{"formula": "Ba₂O₈Si₃", "sg": "P2₁", "xc": "r²SCAN", "theoretical band gap [eV]": 5.20}
{"formula": "AgIn₀.₈₇₅Ga₀.₁₂₅Se₂", "sg": "I-42d", "case": "random substitutional alloy", "xc": "HSE06", "theoretical band gap [eV]": 0.98}